First-principles data

Task: estimate the PBE+U result for rhombohedral Mn₃Mg₂LiO₈ in #160.
Answer: atomic volume 10.6 Å3/atom

Task: estimate the PBE+D3(BJ) result for MoReS3Se in P3m1 (-3% biaxial strain in the (0001) plane, other dimensions held).
Answer: average DOS within approximately ±0.2 eV of the Fermi level 0.271 states/eV per atom, E(ε) − E(0) 23.36 meV atom⁻¹ and ⟨σ_∥⟩ (tension positive) -7.995 GPa

Task: estimate the PBE+SOC result for orthorhombic WTi in #65 (biaxially strained by -0.8% in the (010) plane).
Answer: average DOS within approximately ±0.2 eV of the Fermi level 1.329 states/eV per atom and average electron speed at the Fermi level 3.902 10⁵ m/s

Task: estimate the PET-OMat-S (machine-learned potential) result for cubic dinickel silicide (Ni₂Si) in #225.
Answer: lowest zone-center optical phonon frequency (negative if imaginary) 243.3 cm^-1

Task: estimate the DFT-PBE result for orthorhombic Al₃PAs₂ in #44 (remark: without LO-TO splitting).
Answer: ω_max(Γ) 409 cm^-1

Q: What does DFT-PBEsol give for In2AlSb3 in P3m1?
A: The density is 5.252 g/cm^3, the average nearest-neighbour interatomic distance is 2.742 angstrom, the a-axis length is 4.526 angstrom, the lattice parameter c is 11.08 angstrom and the mean Sb-site bond distance (CN = 4) is 2.772 angstrom.

Q: What does DFT-PBEsol give for HfVN2 in P-6m2?
A: The average DOS within approximately ±0.2 eV of the Fermi level is 0.416 states/eV per atom.

Q: What does DFT-PBEsol give for orthorhombic ordered Hf₀.₇₅Zr₀.₂₅C in #65 (+3% uniaxial deformation along [100], cell otherwise fixed) (remark: doubtful)?
A: The E(ε) − E(0) is 16.03 meV atom⁻¹.